First-principles data

Task: estimate the DFT-PBEsol result for monoclinic ordered Hg$_{0.2}$Zn$_{0.8}$Se$_{0.2}$Te$_{0.8}$ (Cm) (-0.75% biaxial strain in the (001) plane).
Answer: E(ε) − E(0) 0.664 meV/atom and mean in-plane normal stress in the tension-positive convention -0.513 GPa

Q: What does DFT-HSE06 give for hexagonal Sn$_5$C (P-6m2)?
A: The mean density of states in a window of roughly ±0.4 eV centred on E$_F$ is 0.242 states/eV per atom.

Q: What does DFT-PBEsol give for tetragonal PoAlGaSe$_4$ (I-4)?
A: The lowest zone-centre optic mode frequency (negative when imaginary) is 77.80 1/cm, the mean clamped-ion dielectric constant is 9.723, the n$_{avg}$ (long-wavelength limit, mean over directions) is 3.118 and the optical birefringence (extraordinary minus ordinary) is -0.509.

Q: What does DFT-r2SCAN give for tetragonal ordered Mg$_{0.5}$Zn$_{0.5}$BeS$_2$ (P-42m) (+1% biaxial strain in the (001) plane)?
A: The lowest zone-centre optic mode frequency (negative when imaginary) is 119.3 1/cm.

Task: estimate the DFT-HSE06 result for rhombohedral FeInB$_2$O$_6$ (R-3) (remark: not the ground state).
Answer: length of lattice vector a 4.728 Å, c 15.05 Å, mass per unit volume 4.931 g/cm³, average nearest-neighbor distance 1.519 Å, shortest bond length from B to its first coordination sphere 1.373 Å and d$_{max}$ from B to its first coordination shell 1.373 Å

Q: What does DFT-HSE06 give for tetragonal PtTi$_2$ (I4/mmm)?
A: The mean density of states in a window of roughly ±0.2 eV centred on E$_F$ is 0.394 states/eV per atom and the mean magnitude of the group velocity on the Fermi surface is 7.205 10⁵ m/s.

Task: estimate the PET-OMat-S (machine-learned potential) result for tetragonal ordered KSrAs$_{0.5}$P$_{0.5}$ (P-4m2).
Answer: formation energy from the elements -0.7 eV per atom

Task: estimate the HISS result for cubic AlNiCuMg (F-43m).
Answer: V/N 13 A^3/atom

Task: estimate the SevenNet-l3i5 (machine-learned potential) result for rhombohedral Al$_3$CoTa$_2$ (R-3m) (+1% uniaxial strain along [11-20], other dimensions held) (remark: without LO-TO splitting).
Answer: highest phonon wavenumber at q = 0 (without LO–TO splitting) 582 1/cm

Q: What does DFT-HSE06 give for CdYSn2 (P4/mmm)?
A: The compression modulus is 62 GPa.

Q: What does DFT-PBEsol give for rhombohedral InBiO$_3$ (R3c)?
A: The compression modulus is 105 GPa.

Task: estimate the DFT-PBEsol result for TiWMoSi6 (Fmm2).
Answer: lowest zone-centre optic mode frequency (negative when imaginary) 136.6 1/cm, λ$_{ep}$ 0.255 and mean free path l$_e$ of conduction electrons at room temperature 9.852 nm